Calculated properties

HSE gives BaRh₂GeAs [#107] a computed band gap of 0.00 eV.

Measurements on SrNi2Ge2 (ThCr2Si2 type, I4/mmm) find a band gap of 0 eV (a metal, no gap). HSE03 predicts that SrNi₂Ge₂ [#69] has a computed band gap of 0.00 eV.